[RPBE on r2SCAN geometries] Na_Ta substitutional defect in amorphous Ru₅₀Ta₅₀, averaged over sites (remark: not checked against measurements; a learned potential made the glass; some hops differ from the host atom's; only 1 site gave a value; sites were chosen for an easy hop of the host's atom): vacancy binding energy, Eb, with a neighbouring Ta vacancy (positive if attractive) = 0.22 eV
[r2SCAN+rVV10] clean (100) surface of TiN, reaction Ru(chd)(CO)3 → Ru(chd)(CO)2* + CO* (Ru(chd)(CO)3 = tricarbonyl(1,3-cyclohexadiene)ruthenium) at a full inhibitor layer of acetylacetone (enol) (bound by Hacac → C5H7O2* + ½ H2; 3.4 per nm²), lateral cell area: 1.78 nm² (remark: not checked against measurements; from a constrained structure, not a true saddle): apparent activation energy relative to the separated reactants = 2.64 eV, transition-state destabilization by the inhibitor (positive if raised), inhibited minus uninhibited surface at their respective best sites = 3.57 eV
[r2SCAN+rVV10 with PBEsol's Born charges and ε∞] anatase TiO₂ co-doped with 1 Sc on Ti and 1 F on O sites per 8 formula units, lowest arrangement found, stress-free, space group Cmm2, the ideal anatase cell's axes a ≤ b, single domain at 0 K and fixed strain (remark: this method missed its lab check): b-axis relative permittivity between −1 and +1 MV/cm = 66.3, P(1 MV/cm) − P(0) along b = 5.78 μC cm⁻², energy storage density at 1 MV/cm along b = 2.85 J/cm³
[PBE0-D3(BJ)] gas-phase reaction Si(NEtMe)(OMe)3 → Si(NHMe)(OMe)3 + C2H4 (remark: not checked against measurements): one-step enthalpy of the transition state relative to the reactants at 298 K = 282.4 kJ/mol, ΔS‡ (298 K, 1 bar), one step = -8 J/(mol K)
[HSE06 hybrid DFT] Si(001)–SiO₂ interface subjected to a biaxial compression of 1.5%, Si atom (bonded to 1 H at 1.46 Å, 1 O at 1.64 Å and 2 Si at 2.32 to 2.34 Å; 0.7 Å into the Si from the interface) in a stack (remark: one small model of the interface): ground-state IAO charge of Si = 0.70 e
[r2SCAN+rVV10] amorphous SiO₂ with a surface OH density of 4.1 nm⁻², etch step (*O)SiF3 + HCOOH(g) → *OH + SiF3(OCHO)(g) (HCOOH breaking the last Si-O back bond; once the site has reacted with 2 HF), at the Si atom initially coordinated to three F at 1.56, 1.57 and 1.57 Å and one O at 1.60 Å, breaking the 1.60 Å bond, 1.45 nm² supercell (remark: not checked against measurements; one patch of a glass that a learned potential made; one site of one small amorphous model; the surface is metastable, as it has a lower form): adsorption energy ΔE_ads of the unreacted species (more negative = more strongly bound) = -0.67 eV, overall reaction energy (isolated reactants to isolated products) = 0.63 eV, reaction energy from separated reactants to separated products at the most favorable site found = 0.44 eV, reaction energy before product desorption (relative to isolated reactants) = 0.18 eV
[r2SCAN on r2SCAN+rVV10 geometries] gaseous hexafluoroacetylacetone (enol) (Hhfac), C atom (bonded to 3 F and C; C-F 1.32 to 1.35 Å, C-C 1.54 Å), isolated gas-phase molecule: Bader atomic charge q(C) in the electronic ground state = 1.86 e, Bader charge on core-ionised C, counting the hole's positive charge = 0.92 e
[scalar-relativistic Hartree-Fock] isolated neutral Kr–Ir atom pair, lowest-lying state found, central collision (b = 0), energy in the centre-of-mass frame (remark: not checked against measurements; lacks spin-orbit coupling, which matters here): distance of closest approach at 1 eV = 2.548 Å, distance of closest approach at 3 eV = 2.136 Å, distance of closest approach at 10 eV = 1.762 Å, distance of closest approach at 30 eV = 1.480 Å, distance of closest approach at 100 eV = 1.189 Å
[r2SCAN meta-GGA] diamond cubic Si, Hᵢ-Pd_Si complex, in the q = -1 charge state (remark: such values missed their lab check; the ground state's spin is unsure; one k-point can split like atoms by about 0.3 eV; the frozen core may make Si's shifts 10 to 20% too large): silicon 2p initial-state core-level shift (CLS) in binding energy with respect to the pristine crystal, for the one atom with the lower value among 2 inequivalent types 2.1 Å from the center of the defect = -0.66 eV, initial-state ΔEB(Si 2p) w.r.t. perfect crystal (one atom at r = 2.1 Å from defect center, higher-valued of 2 site types at this r) = -0.46 eV, Si 2p EB(defective) − EB(pristine) in the initial-state picture for an atom 2.6 Å from the defect centre = 0.07 eV, Si 2p EB(defective) − EB(pristine) in the initial-state picture for an atom 3.1 Å from the defect centre = -0.60 eV, initial-state chemical shift of the Si 2p binding energy with respect to the defect-free host, averaged over 2 atoms located 3.2 Å from the center of the defect = -0.41 eV, Si 2p EB(defective) − EB(pristine) in the initial-state picture for an atom 3.4 Å from the defect centre = -0.19 eV
[r2SCAN on r2SCAN+rVV10 geometries] bare W(110), surface W atom (bonded to 10 W, and to Cl of the adsorbate; level with the adsorbate-free surface's top heavy atom; one of 2 alike) beside reacted SiHCl3 (split into Cl2HSi (on W) and Cl (on W)), coverage 0.88 per nm² (remark: other products may be lower): Bader atomic charge q(W) in the electronic ground state = 0.15 e, Bader charge on core-ionised W, counting the hole's positive charge = -0.42 e, max–min spread in initial-state W 4f7/2 chemical shifts among like atoms = 0.10 eV
[r2SCAN+rVV10] amorphous Al₂O₃ with 7.2 OH/nm², reaction [C6H4N3]* + MoCl5 → Cl* + [C6H4N3]MoCl4 at a full inhibitor layer of benzotriazole (bound by benzotriazole + OH* → C6H4N3* + H2O; 3.6 per nm²), lateral cell area: 1.11 nm² (remark: not checked against measurements; from a constrained structure, not a true saddle; one patch of a glass that a learned potential made; the slab has a lower form): apparent activation energy relative to the separated reactants = 1.69 eV, activation energy from the adsorbed state = 2.29 eV
[HSE06 hybrid DFT] F_O defect in a-In-Ga-Zn-O with a cation ratio of In:Ga:Zn = 3:1:1, O site, d(In–O) = 2.09, 2.12, 2.15 Å in the defect-free cell, EF = E_CBM, chemical potentials from ½F₂ and ½O₂ (remark: a learned potential made the glass; not checked against measurements; one site in one model): defect formation energy, q = +1 = -1.70 eV
[rev-vdW-DF2] Mo/Si-terminated tetragonal MoSi₂(110) surface with an adsorbed NH₃ layer, simulation cell of 1.25 nm² in the surface plane (remark: the program warned about an electronic state): electron work function at a surface coverage of 5.6 nm⁻² = 2.41 eV, average Bader charge per adsorbate at a coverage of 5.6 nm⁻² = -0.07 e
[B3LYP-D4/C-PCM] second transition state in the aqueous cleavage of the Si-N bond of Si(CH2SiH3)(OH)2-NHSiH3 (a cluster model of SiCN) by acid hydrolysis with H3O⁺, 3 further explicit waters, etchant at 1 mol/L, associative path; at this point: Si-N breaks and H transfer: length of the Si–N bond to the leaving group = 2.149 Å, imag. freq. (abs. value) = 492 1/cm
[r2SCAN-D4//ωB97X-D3(BJ)] the gas-phase dissociative ionization e⁻ + SiFClI → SiClI⁺ + F + 2 e⁻ (remark: not checked against measurements): 0 K thermochemical threshold energy = 13.75 eV
[r2SCAN+rVV10] substrate-free ZrO₂ film with a thickness of 2 cation layers, cut parallel to the (010) plane of the polar Pca21 crystal, c as the polar axis, 2 O removed from each side per 27 Å² cell, 2 F added for every O removed (remark: not checked against measurements; the film left that phase as it relaxed, and what it became depends on the search; rough, as the bare film leaves this phase): E(products) − E(reactants) per O replaced by 2 F when the clean slab reacts with HF and liberates H₂O = -2.503 eV